* Mn5O8 in R-3m, N substituting for O (3-fold site), 1 in 16: DFT-PBEsol lattice parameter along the a axis 5.683 Å, unit-cell parameter c 14.39 Å, average distance from the dopant site to its 3 nearest neighbors 1.872 Å, relative change in volume per atom 0.767 %
* SrSc2O4 in Cmcm, orthorhombic, point defect Bi_Sc, 1 in every 12 substituted: DFT-HSE06 lattice parameter along the a axis 3.211 Å, b-axis length 10.51 Å, unit-cell parameter c 10.67 Å, average distance from the dopant site to its 6 nearest neighbors 2.333 Å, relative change in volume per atom 2.616 %